Calculated properties

Within HSE06, IrSn₄ (I4₁/acd) (r2SCAN structure) is found to have an a-axis ρ₀λ figure of merit in the constant-mean-free-path approximation of 20.8 ×10⁻¹⁶ Ω m², a product of bulk resistivity and electron mean free path for current along c, with constant mean free path of 30.4 ×10⁻¹⁶ Ω m² and a ρλ product (constant mean free path, from the direction-averaged conductivity) of 23.3 ×10⁻¹⁶ Ω m².

Within PBE0-D3(BJ)//ωB97X-D3(BJ), the gas-phase dissociative electron attachment e⁻ + MgCl(OiPr) → Mg(OiPr)⁻ + Cl (remark: not checked against measurements) is found to have a 0 K thermochemical limit for the reaction of 3.45 eV.

the gas-phase reaction InBr3 + H2S → InBr2(SH) + HBr was studied in r2SCAN-D4//PBE0-D3(BJ) (remark: not checked against measurements), where its enthalpy of reaction at 298 K equals 36.2 kJ/mol.

Within dielectric-dependent range-separated hybrid r2SCAN, Cr_Hf point defect in suspended monolayer 1T-HfS₂ (remark: depends on the cell's size; one charge is never the lowest in HSE06 (negative U); such values missed their lab check) is found to have a trap level Et − Ev (+/0) of 0.57 eV, a trap depth Ec − Et (+/0) of 2.49 eV and a CTL (+1/0) w.r.t. vacuum of -6.93 eV.

a 4-atom antimony nucleus on the clean AlN(101̄0) surface (unreacted with the surface) was studied in rev-vdW-DF2 (remark: the same calculation in r2SCAN+rVV10 missed its lab check), where its energy of the heaped or upright form less the flat-lying form equals 1.34 eV.

the symmetric (221)[11̄0] tilt boundary of a β-Sn bicrystal was studied in RPBE (remark: not checked against measurements; the work of separation may be too high; the boundary is a wide layer), where its ideal work of separation equals 0.50 J m-2.

Within HSE06-D3//r2SCAN+rVV10, EtSH adsorbed on amorphous Al2O3 with 7.2 F per nm² (coverage 0.90 per nm², intact) (remark: not checked against measurements; one small patch, and a learned potential made the glass; the surface is metastable, as it has a lower form; a bond of the surface opens) is found to have an Ead (negative values indicate attraction to the surface) of -1.32 eV.

Within r2SCAN+rVV10, the reaction Si-O + H2O → Si-OH + H-O of one molecule with one Si-O bond in a-SiOCN (11 at.% H, Si₄₀O₄₀N₁₈C₁₀H₁₄ supercell) (at one 1.62 Å bond picked as typical, with the attacked Si bonded to 3 O and 1 N, and the leaving O to 2 Si at an angle of 120° to the bond, with the molecule beside it, before it reacts) (remark: the glass is a bond-switching model) is found to have a Bader atomic charge Q of the attacked silicon centre of 3.21 e, a partial charge (Bader) on the leaving O of -1.64 e, a q_Bader(O of the molecule) of -1.26 e and a transferred-H Bader charge of 0.65 e.

Within transition-state theory with Eckart tunneling on ωB97M-V//ωB97X-D3(BJ), the gas-phase ligand exchange Ru(C2H5)Cp(CO)2 + AlH3 → RuH(C2H5)(CO)2 + AlH2Cp (remark: not checked against measurements) is found to have a log10 of the fraction of collisions leading to reaction at 100 °C (high-pressure limit) of -12.2, a log10 of the fraction of collisions leading to reaction at 200 °C (high-pressure limit) of -10.3, a log10 of the fraction of collisions leading to reaction at 300 °C (high-pressure limit) of -9.3 and a log10 of the fraction of collisions leading to reaction at 400 °C (high-pressure limit) of -8.6.

Pd on Si's site in beta-Si3N4 (P63/m) (net spin 1 μB at charge -3 and 0 μB at charge -4) was studied in HISS (remark: an unsure charge correction; such values missed their lab check), where its 0 K emission peak width (FWHM) for capture of a VBM hole by the -4 charge state equals 0.49 eV.

Within r2SCAN, an In atom (bonded to 5 O; to 6 O without the defect; 2.41 Å from the defect) at an O vacancy holding one H (charge +1; as H on metal; the missing O was bonded to 2 In and 2 Zn; nearest metals Zn at 1.9 Å, In at 2.0 Å, In at 2.4 Å, Zn at 2.5 Å and Zn at 3.8 Å) in amorphous InGaZnO₄ (a-InGaZnO₄) (remark: such values missed their lab check, which had only other elements; a learned potential made the glass; the sign means little, as η is near 1) is found to have a ¹¹⁵In NQCC (C_Q) of -243 MHz and an EFG asymmetry parameter η of 0.96.

Within ωB97M(2)//PBE0-D3(BJ), the gas-phase reaction ZnCl(OtBu) → ZnCl + OtBu (remark: not checked against measurements) is found to have a bond dissociation enthalpy at 298 K of 362.3 kJ/mol.

Within ωB97M-V//ωB97X-D3(BJ), the gas-phase dissociation SeH(NHMe)⁺ → Se(NHMe) + H⁺ (remark: not checked against measurements) is found to have a dissociation energy at 0 K of 8.18 eV.

Within r2SCAN, N_O in amorphous In-Ga-Zn-O (In:Ga:Zn = 2:1:1) (at an O site originally bonded to Ga at 1.79 Å, Zn at 1.93 Å, In at 2.08 Å) (remark: a learned potential made the glass; not checked against measurements, and a related check on crystals missed; one site in one model) is found to have an O-vacancy filling reaction energy vs. ½N₂ (q_empty = 0, q_filled = -1, EF at CBM, favorable below zero) of 1.04 eV and an O-vacancy filling reaction energy vs. ½N₂ (q_empty = +2, q_filled = -1, EF at CBM, favorable below zero) of 1.15 eV.

Si replacing Hf in monoclinic hafnium dioxide (P2₁/c) was studied in r2SCAN with HSE06 band edges (remark: such peaks were too low in GaN), where its emission maximum assuming radiative hole capture by a center of charge -1 equals 2.45 eV.

An O atom (bonded to 1 Ga and 2 Zn; 3.60 Å from the defect) at interstitial H (charge +1; as a hydroxyl; nearest metals Zn at 2.4 Å, Zn at 2.4 Å, Zn at 2.6 Å, Zn at 2.8 Å and Zn at 2.8 Å) in non-crystalline Ga-Zn oxide of metal composition Ga:Zn = 1:5 was studied in HSE06 on r2SCAN geometries (remark: such values missed their lab check; a learned potential made the glass; includes a lasting rearrangement of the glass), where its nuclear quadrupole coupling constant C_Q of ¹⁷O equals 4.35 MHz.

the reaction 2 TiSi(s) + Si2H6(g) → 2 TiSi2(s) + 3 H2(g) was studied in r2SCAN+rVV10//rev-vdW-DF2 (remark: not checked against measurements), where its electronic reaction energy ΔEr equals -0.53 eV, its ΔG_rxn (200 °C, each gas at 1 bar) equals -1.56 eV, its ΔG_rxn (300 °C, each gas at 1 bar) equals -1.75 eV and its ΔG_rxn (400 °C, each gas at 1 bar) equals -1.94 eV.

the gas-phase reaction e + MnO(OH)₂ → OH⁺ + MnO(OH) + 2e was studied in ωB97M-V//ωB97X-D3(BJ) (remark: not checked against measurements; spin-contaminated), where its 0 K thermochemical limit for the reaction equals 16.09 eV.

the gas-phase dissociative electron attachment e⁻ + GeHF3 → GeHF2 + F⁻ was studied in r2SCAN-D4//ωB97X-D3(BJ) (remark: not checked against measurements), where its 0 K thermochemical limit for the reaction equals 2.08 eV.

Within rev-vdW-DF2//r2SCAN+rVV10, C2H4 adsorbed on Si(100)-(2×1), with one H on each dimer atom (coverage 0.85 per nm², intact) (remark: not checked against measurements; at best metastable, as a reacted form is lower in r2SCAN+rVV10) is found to have an Ead (negative values indicate attraction to the surface) of -0.16 eV.

Within rev-vdW-DF2, the reaction HCOOH* → HCOO* + H* on Ru(10-11) is found to have an oxygen-hydrogen distance in the activated complex (bond being broken) of 1.33 Å, a modulus of the imaginary harmonic frequency of the transition structure on a rigid slab of 1098 1/cm, a net adsorbate charge at the transition state from Bader analysis of -0.35 e and a zero-point energy contribution to the forward activation barrier of -0.18 eV.

an adatom of In on free-standing monolayer 1T-PtSe2 was studied in dielectric-dependent range-separated hybrid r2SCAN (remark: such values missed their lab check), where its trap level Et − Ev (+/0) equals 1.61 eV, its trap depth Ec − Et (+/0) equals 0.87 eV, its CTL (+1/0) w.r.t. vacuum equals -4.84 eV, its trap level Et − Ev (0/-) equals 2.37 eV, its trap depth Ec − Et (0/-) equals 0.10 eV and its CTL (0/-1) w.r.t. vacuum equals -4.07 eV.

CH₃C(O)NC* → CH₃* + CNCO* on Co(0001) was studied in rev-vdW-DF2, where its transition-state C–C bond length for the bond being broken equals 1.97 Å, its modulus of the imaginary harmonic frequency of the transition structure on a rigid slab equals 378 1/cm, its net adsorbate charge at the transition state from Bader analysis equals -1.19 e and its zero-point energy contribution to the forward activation barrier equals -0.13 eV.

the gas-phase ion-pair formation e⁻ + CoCp(CO) → CoCp⁻ + CO⁺ + e⁻ was studied in PBE0-D3(BJ)//ωB97X-D3(BJ) (remark: not checked against measurements; a structure keeps a stray imaginary mode), where its 0 K thermochemical limit for the reaction equals 15.27 eV.